DFT results

LAK predicts that BaCuSnGe2 (I4mm) (remark: doubtful: it includes the strain energy of another functional's geometry) has a ΔE_mix vs. I4mm BaCuSn3 and I4mm BaCuGe3 of 21.48 meV/atom.